Calculated properties

TiVO4 (Cmmm, orthorhombic) was studied in RPBE, where its density of states within about 0.2 eV of the Fermi level equals 0.492 states/eV per atom, its spin polarisation near the Fermi level equals 99.87 % and its largest spin moment on one atom equals 0.954 μB.

Within DFT (PBEsol), a sheet of WSeTe (+2.25% uniaxial strain along a shortest lattice vector, other dimensions held) (remark: without LO-TO splitting) is found to have a highest zone-center phonon frequency of 280 cm⁻¹.

SnSiO4 (Cmmm, orthorhombic) (ε_biax = +2.4% in the (010) plane) was studied in MACE-MPA-0 (machine-learned potential) (remark: without LO-TO splitting), where its highest zone-center phonon frequency equals 791 cm⁻¹.

ψ-Au3In2 (+0.5% [11-20] uniaxial strain) was studied in DFT (PBE), where its density of states within about 0.2 eV of the Fermi level equals 0.296 states/eV per atom, its energy relative to the unstrained cell equals 0.020 meV/atom and its uniaxial stress, positive in tension equals 0.009 GPa.

B1 AgBr (ε_biax = -0.5% in the (111) plane) was studied in r2SCAN meta-GGA, where its mean electron effective mass equals 0.22 electron masses. As measured, unstrained AgBr (Fm-3m) has an electron mass of 0.2875 m_e (polaron mass, extrapolated to 0 K, cyclotron resonance).

ZnHgSTe (Pmm2) was studied in PET-OMat-S+D3(BJ) (machine-learned potential), where its lowest optical phonon at the zone centre (negative if imaginary) equals 28.10 cm⁻¹.

Within MACE-MPA-0 (machine-learned potential), CaIn2Si2 (P4mm, tetragonal) is found to have an elastic constant C11 of 43.67 GPa, an elastic constant C12 of 19.33 GPa, an elastic constant C13 of 22.39 GPa, an elastic constant C33 of 37.54 GPa and an elastic constant C44 of -4.16 GPa.

Within revPBE+D3(BJ), InGa2AlO6 (Cm) (+1% biaxial strain in the (010) plane) is found to have a mean electron effective mass of 0.25 electron masses.